First-principles data

We ran HSE06 ΔSCF on r2SCAN geometries on an In atom (with a share of the trapped electrons; neighbours O at 2.14, 2.31 and 2.35 Å; nearest metal Zn at 2.77 Å; 2.56 Å from the defect) at interstitial H (charge -1; as a hydroxyl; nearest metals Ga at 2.4 Å, In at 2.6 Å, Ga at 2.7 Å, Ga at 2.9 Å and Zn at 3.1 Å) in amorphous InGaZnO4 quenched at 3 K/ps (remark: not checked against measurements; a learned potential made the glass; metals trap two of the electrons, and in HSE06 such forms are almost never as stable as charge +1; without the cell's charged background, about 0.2 eV higher per unit of positive charge) and found that its ΔE_B(In 3d) with respect to the pristine-film In average is -0.15 eV.

When interstitial O adjacent to a Ga-on-In substitution (O_i–Ga_In) in cubic In2O3 (charge +2, on the In site with 6 O at 2.13 to 2.23 Å, atom: In with 6 O at 2.10 to 2.59 Å, 3.5 Å from the defect) is calculated with PBEsol ΔSCF on r2SCAN geometries (remark: such values missed their lab check, which had only other elements), the In 3d core-level shift relative to the same site in the perfect crystal is 0.91 eV and the In 3d binding energy minus its site-averaged value in the defect-free lattice is 0.92 eV.